Formula, Symmetry, Case, Theory, Surface formation energy [J/m^2]
F6RaW (11-20), R-3m, 3.8 Å slab, PET-MAD-S 1.6 (machine-learned potential), 0.4